According to r2SCAN, the (10-10) surface of Cs2LiCrBr6 in P-3m1 (12.9 Å film) has a surface energy of 0.12 J/m².

According to r2SCAN, the tetragonal Fr2WOCl5 (100) surface in I4mm (3.6 Å thick layer) has a surface energy of 0.14 J/m².

According to PBEsol, the orthorhombic Ta-Nb compound TaNb2 (010) surface in Cmmm (13.9 Å thick layer) has a surface energy of 2.50 J/m².

At the SOGGA level, the (100) facet of orthorhombic Ag2AlF5 (silver aluminum fluoride) in Immm (9.2 Å thick layer) (remark: doubtful: it includes the strain energy of another functional's geometry) shows a surface energy of 0.56 J/m².